First-principles data

At the GGA-PBEsol level, a (21-31) slab of La-Co-Al compound LaCo2Al9 (space group P6/mmm) (spin-restricted) shows a surface energy γ of 1.5 J/m².
According to r²SCAN, a (1 1 1) slab of K3Gd3O5NH (space group C2/m) (remark: may be polar) has a surface energy γ of 0.6 J/m².
At the r2SCAN+rVV10 level, the (0001) surface of Sr2Ca5Cd2Se3S6 (space group P-3m1) (remark: may be polar) shows a surface energy γ of 1.8 J/m².
According to r²SCAN, a (1 0 0) slab of HfNi4Si2 (hafnium nickel silicide) (space group P42/mnm) (spin-restricted) has a surface energy γ of 2.4 J/m².
At the r²SCAN level, the (001) surface of Mg4Au5Hg2 (space group I4/mmm) shows a surface energy γ of 0.5 J/m².
At the r²SCAN level, a (11-20) slab of Y-Zr-Re compound YZrRe4 (space group P63mc) shows a surface energy γ of 2.7 J/m².
According to r²SCAN, a (0 1 0) slab of Na2Li2Sr2CaSi2N6 (space group Cm) has a surface energy γ of 0.9 J/m².
At the r²SCAN level, a (1 1 1) slab of Pr2Ru3Ge5 (praseodymium ruthenium germanide) (space group P4/mnc) shows a surface energy γ of 1.4 J/m².
At the r2SCAN+rVV10 level, the (210) surface of Tl2LaCl5 (space group Pnma) shows a surface energy γ of 0.3 J/m².
According to r²SCAN, a (1 0 -2) slab of FeCoGe2 (iron cobalt germanide) (space group P21) has a surface energy γ of 1.2 J/m².
At the r²SCAN level, a (3 1 0) slab of Cs-Mg-Sn compound Cs2MgSn (space group Cmcm) (remark: perhaps lowered by a distortion) shows a surface energy γ of 0.1 J/m².
According to r²SCAN, the (10-10) surface of ZrCu2Zn3 (space group P6/mmm) has a surface energy γ of 1.7 J/m².
At the r²SCAN level, the (110) surface of Fe2ZrSi (space group Fm-3m) (no spin) shows a surface energy γ of 2.4 J/m².
According to r²SCAN, a (21-30) slab of Ba-Pd compound BaPd (space group P63/mmc) has a surface energy γ of 0.6 J/m².
According to r²SCAN, the (001) surface of Y4RhSe3 (space group I4/mmm) has a surface energy γ of 0.7 J/m².
According to r²SCAN, a (2 1 -1) slab of SrCdB2O5 (space group P21/c) has a surface energy γ of 0.6 J/m².
At the r2SCAN+rVV10 level, a (0 0 1) slab of Ag2HgGeTeS3 (space group Cm) shows a surface energy γ of 0.4 J/m².
At the r2SCAN+rVV10 level, a (41-50) slab of Al14As3P11 (space group P3) shows a surface energy γ of 1.0 J/m².
According to r²SCAN, the (001) surface of Hf2TaPbB4 (space group Immm) has a surface energy γ of 0.4 J/m².
At the r2SCAN+rVV10 level, the (110) surface of Cd6GeTe8 (space group F-43m) shows a surface energy γ of 0.2 J/m².
At the r²SCAN level, a (0001) slab of Ni-In-Sn compound Ni2In2Sn (space group P3m1) (spin-restricted) shows a surface energy γ of 1.0 J/m².
At the r2SCAN+rVV10 level, a (2 0 1) slab of Cs2Cd3S4 (cesium cadmium sulfide) (space group Pnma) shows a surface energy γ of 0.5 J/m².
At the r2SCAN+rVV10 level, a (1 1 2) slab of AgZnInSe3 (silver zinc indium selenide) (space group Cm) shows a surface energy γ of 0.5 J/m².
At the r²SCAN level, a (1 1 0) slab of Fe-Ni-Al compound Fe3NiAl4 (space group P4/mmm) shows a surface energy γ of 2.0 J/m².
According to r²SCAN, the (112) surface of La2TaVO6 (space group P21/c) has a surface energy γ of 1.0 J/m².
At the r²SCAN level, a (2 1 -1) slab of Hf2V2Si3 (hafnium vanadium silicide) (space group P21/c) shows a surface energy γ of 2.2 J/m².
According to r2SCAN+rVV10, a (1 0 0) slab of Pd-Pt-In-Al compound Pd7PtIn2Al2 (space group Pmm2) has a surface energy γ of 1.8 J/m².
At the r2SCAN+rVV10 level, a (0 0 1) slab of HfNb3Se2 (hafnium niobium selenide) (space group C2/m) shows a surface energy γ of 1.0 J/m².
At the r²SCAN level, the (10-10) surface of Sc2HfTaRu4 (space group R-3m) shows a surface energy γ of 2.7 J/m².
According to r²SCAN, a (1 0 1) slab of Cd2GeTe4 (space group I-4) (remark: may be polar) has a surface energy γ of 0.4 J/m².
At the r2SCAN+rVV10 level, a (1 0 1) slab of Cs2GeCl4 (space group C2/m) shows a surface energy γ of 0.2 J/m².
At the r²SCAN level, a (1 0 0) slab of TiVN (titanium vanadium nitride) (space group I-4m2) shows a surface energy γ of 1.9 J/m².